Computed values

mBEEF gives a neutral F vacancy in Tl2PdCuF6 [I4/mmm] (30-atom cell, from the pure elements) (remark: doubtful: it includes the strain energy of another functional's geometry) an E_f of 2.62 eV.

HSE06 gives Ga3Al2P4Sb [Cm] a minimum interatomic distance of 2.361 Å.

r2SCAN+D3(BJ) predicts that HfSbSe4 [C2/m] has a formation energy from the elements of -0.85 eV/atom.

HSE12s predicts that ScCoGe(10-10) surface [P-62m] (5.5 Å film) has a calculated band gap E_g of 0.00 eV.

HSE06 predicts that Al2Se2Te [Immm] has a volume of 23.8 Å3/atom.

PBEsol+U predicts that the (001) surface of CoVO4 [C2/m] (17.8 Å film) has an ionization potential of 6.32 eV.

r²SCAN predicts that a neutral Zn antisite on the Ru site in TiRuRhZn [P4mm] (32-atom cell) has a density of states within about 0.4 eV of the Fermi energy of 0.403 states/eV per atom.

MS2 predicts that Br substituting for Se (site 2 of 4) in Cd3Zn5Se4Te4 [R3m] (25% Br) (remark: doubtful) has a net spin magnetisation per cell of 0.371 Bohr magnetons and a highest spin magnetic moment among all atomic sites of 0.109 Bohr magnetons.

TM predicts that potassium chromite (KCrO2) [P63/mmc] (remark: not the ground state) has a calculated largest energy gap near the Fermi level of 1.426 eV and a calculated ε(lowest unoccupied) − ε(highest occupied) of 1.426 eV.

BEEF-vdW gives Ca2CoWO6 [P21/c] a highest spin magnetic moment among all atomic sites of 2.587 Bohr magnetons.

AM05 gives a neutral Ni vacancy (13-fold site) in Ni5As2 [C2/c] (28-atom cell) a density of states within about 0.4 eV of the Fermi energy of 0.682 states/eV per atom.

BLYP+SOC gives a Zn-for-Al substitution (site 1 of 4) in NiCu3Al2 [P3m1] (25% Zn) (remark: doubtful: the cells may be in different spin or electronic states, so their differences needn't come from the stated change) a density of states within about 0.4 eV of the Fermi energy of 0.488 states/eV per atom and a net spin magnetisation per cell of 0.076 Bohr magnetons.

HISS gives the (100) surface of potassium carbodiimide (K2CN2) [C2/m] (10.9 Å film) an ionization potential of 4.29 eV.

r2SCAN+D4 gives a neutral Cs vacancy in CsRbLa2O4 [P-6m2] (32-atom cell) a net spin magnetisation per cell of 1 Bohr magnetons and a highest spin magnetic moment among all atomic sites of 0.084 Bohr magnetons.

v2-sregTM predicts that a neutral Al antisite on the In site in Mg9In2Al [P4/mmm] (48-atom cell) has a density of states within about 0.4 eV of the Fermi energy of 0.407 states/eV per atom.

PBEsol gives a Cl-for-O substitution (site 7 of 7) in Eu2CoS2Te2O14 [P-1] (1 in 28) a unit-cell parameter a of 5.370 Å, a b-axis lattice constant of 7.944 Å, a cell parameter along the c axis of 8.349 Å, a d_avg (doped site to nearest atom) of 2.069 Å and a relative variation of the volume per atom of 6.436 %.

PBEsol gives a sheet of GaVCGe a calculated band gap E_g of 0.00 eV.

SevenNet-l3i5 (machine-learned potential) gives a neutral Cd interstitial in Cd3SSe2 [P63mc] (48-atom cell, from the pure elements) an E_f of 1.13 eV.

HSE06 predicts that CaPtCuGa2(100) surface [P4/nmm] (6.4 Å film) has a calculated band gap E_g of 0.00 eV.

PBEsol predicts that Ti4NbN5 [Fmmm] has a density of states within about 0.4 eV of the Fermi energy of 0.424 states/eV per atom.

LDA gives Ag6SnSb [P-6m2] a density of states within about 0.4 eV of the Fermi energy of 0.292 states/eV per atom.

HSE06+D3(BJ) predicts that a Br-for-Se substitution (site 3 of 4) in In3GaSe4 [R3m] (1 in 16) (remark: doubtful: a missing or small moment may come from starting with too little spin, or none) has a net spin magnetisation per cell of 0.000 Bohr magnetons and a highest spin magnetic moment among all atomic sites of 0.000 Bohr magnetons.

HISS gives a Zr-for-W substitution in W2RhCo [I4/mmm] (1 in 16) a density of states within about 0.4 eV of the Fermi energy of 0.427 states/eV per atom.

HSE06 predicts that NbW3Mo2(010) surface [Imma] (9.5 Å film) has an E_vac − E_F of 4.16 eV.